| compound | space group | system | functional | density of states at the Fermi level [states/(eV atom)] |
|---|---|---|---|---|
| RhSi | P213 | free-standing 0.84 nm diameter [100] nanowire, 20 atoms per repeat, as Rh10Si10 | RPBE on rescaled r²SCAN geometries | 0.449 |